We ran DFT-r2SCAN on AgAu2InSr [#119] and found that its optical absorption per unit volume of a small spherical particle in water between 400 and 700 nm is 33 μm²/μm³ and its optical absorption per unit volume of a small spherical particle in water between 700 and 1350 nm is 4.8 μm²/μm³.